At the DFT-r2SCAN level, CaPd3As2 (space group C2/m, #12) shows a nearest neighbours (Pd–As) of 2.41 Å, a nearest neighbours (Ca–As) of 3.04 Å and a nearest neighbours (Ca–Pd) of 3.09 Å. At the DFT-r2SCAN level, HgGeWO6 (space group P312, #149) shows a nearest neighbours (Ge–O) of 1.89 Å, a nearest neighbours (W–O) of 1.92 Å and a nearest neighbours (Hg–O) of 2.39 Å. At the r2SCAN+rVV10 level, Na4La3AcSe8 (space group R-3m, #166) shows a nearest neighbours (La–Se) of 3.02 Å, a nearest neighbours (Na–Se) of 3.04 Å and a nearest neighbours (Ac–Se) of 3.08 Å. At the r2SCAN+rVV10 level, Cs9Fe2Se7 (space group P2_13, #198) shows a nearest neighbours (Fe–Se) of 2.37 Å and a nearest neighbours (Cs–Se) of 3.40 Å. At the DFT-r2SCAN level, CaIn6Sn2 (space group P-3m1, #164) shows a nearest neighbours (In–In) of 3.02 Å, a nearest neighbours (In–Sn) of 3.02 Å and a nearest neighbours (Ca–In) of 3.29 Å. At the DFT-r2SCAN level, Nb2CoGe (space group P2_1/m, #11) shows a nearest neighbours (Co–Ge) of 2.41 Å and a nearest neighbours (Nb–Co) of 2.53 Å. According to DFT-r2SCAN, Y7Hf (space group Fm-3m, #225) has a nearest neighbours (Y–Hf) of 3.56 Å and a nearest neighbours (Y–Y) of 3.56 Å. At the r2SCAN+U level, GaTaVO6 (space group P4_2nm, #102) shows a nearest neighbours (V–O) of 1.90 Å, a nearest neighbours (Ta–O) of 1.95 Å and a nearest neighbours (Ga–O) of 1.96 Å. According to DFT-r2SCAN, AgCuPdF6 (space group P4_2nm, #102) has a nearest neighbours (Cu–F) of 1.92 Å, a nearest neighbours (Pd–F) of 2.10 Å and a nearest neighbours (Ag–F) of 2.22 Å. At the r2SCAN+rVV10 level, FrK3I4 (space group P2/c, #13) shows a nearest neighbours (K–I) of 3.43 Å and a nearest neighbours (Fr–I) of 3.78 Å. At the r2SCAN+rVV10 level, Rb4LiPa3S8 (space group R-3m, #166) shows a nearest neighbours (Pa–S) of 2.75 Å, a nearest neighbours (Li–S) of 2.83 Å and a nearest neighbours (Rb–S) of 3.27 Å. According to DFT-r2SCAN, Y3IrPd2In3 (space group P-62m) has a nearest neighbours (Ir–In) of 2.77 Å, a nearest neighbours (Pd–In) of 2.85 Å and a nearest neighbours (Y–Ir) of 3.02 Å.